GST-124 (GeSb2Te4), 2D form / PBEsol / ionization energy: 4.84 eV
BiSbSeTe2 (Pm), sheet, 1 layer / PBE+D3(BJ) (remark: doubtful) / ionization energy: 4.98 eV
PbSi3CGe3 (Cm), (010) face, 3.8 Å film / LDA (remark: doubtful) / D(E) averaged from about 0.2 eV below to about 0.2 eV above E_F: 0.358 states/eV per atom
LuInTa2O8 (P2) / optB88-vdW / average volume per atom: 12.5 Å^3/atom
InGa2Sb3 (Cm), (010) face, 20.2 Å film / PBE / surface formation energy: 0.42 J m⁻²
hexagonal close-packed aluminium, (11-20) face, 8.5 Å film / LDA (remark: doubtful) / D(E) averaged from about 0.2 eV below to about 0.2 eV above E_F: 0.396 states/eV per atom
WHfSe4 (Cm), 2D form, 1 layer / LDA / D(E) averaged from about 0.2 eV below to about 0.2 eV above E_F: 0.538 states/eV per atom
gallium(III) nitride (GaN), (110) surface slab, about 11 Å thick / PBEsol / theoretical lowest direct band-gap energy E_dir: 1.594 eV